Simulation summary

crystal & space group & system & functional & remark & result \\
\hline
BeMgCd$_{2}$Te$_{4}$ & P$\bar{4}$2m, #111 & (001)-plane biaxial strain: +0.8% & PET-OMAD-S (machine-learned potential) & - & ΔE vs. the undeformed cell 0.558 meV atom⁻¹; mean biaxial stress (tension positive) 0.351 GPa \\
Y$_{5}$Ge$_{2}$O$_{12}$ & C2/m, #12 & - & DFT-PBEsol & - & K$_{0}$ 165 GPa \\
K$_{2}$FeGeTe$_{4}$ & I$\bar{4}$2m, #121 & uniaxial strain ε = -0.5% along [001] & DFT-HSE06 & doubtful: the cell isn't fully relaxed & calculated electronic band gap 0.88 eV \\
Nb$_{3}$IrNi$_{2}$ & P4/mmm, #123 & - & DFT-HSE06 & - & average volume per atom 14.6 Å^3/atom \\
SnY3C & Pm-3m & - & MACE-MPA-0 (machine-learned potential) & - & formation energy from the elements -0.69 eV per atom \\
TiIrRh$_{2}$ & P4/mmm, #123 & - & PET-MAD-S 1.6 (machine-learned potential) & - & highest zone-center phonon frequency of the computed cell 255.8 cm-1 \\
ZrRhSb & F-43m & +1.5% biaxial strain in the (110) plane & DFT-PBEsol & - & ΔE vs. the undeformed cell 6.767 meV atom⁻¹; mean biaxial stress (tension positive) 3.607 GPa \\
Li2Sr2PBi & P-6m2 & - & PET-OMat-S (machine-learned potential) & - & G$_{VRH}$ 26.65 GPa; polycrystalline Young's modulus (Hill) 63.73 GPa; C$_{11}$ 77.32 GPa; C$_{12}$ 19.29 GPa; C$_{13}$ 18.96 GPa; C$_{33}$ 50.93 GPa \\